DFT results

| Compound | Space group | Method | Remark | ΔH_mix relative to Ir3Se2Te4 (C2/m) and Ir3S2Te4 (C2/m) [meV atom⁻¹] |
|---|---|---|---|---|
| Ir3SeSTe4 | Cm, no. 8 | HSE | doubtful: it includes the strain energy of another functional's geometry | 0.875 |